{"compound": "Tb2Rh5P2", "space_group": "P4/mmm, tetragonal", "method": "DFT-r2SCAN", "remark": "4f moments left out", "net spin moment [Bohr magnetons per atom]": 0.00}
{"compound": "HoV6Sn6", "space_group": "P6/mmm", "method": "DFT-r2SCAN", "remark": "4f moments left out", "net spin moment [Bohr magnetons per atom]": 0.00}